According to r2SCAN+rVV10, tetragonal O4TaV (I4_1md, tetragonal) has a shear modulus of 107 GPa and a Young's modulus of 280 GPa.
According to r2SCAN, orthorhombic As2CsPd2 (Cmcm, orthorhombic) has a bulk modulus of 36 GPa.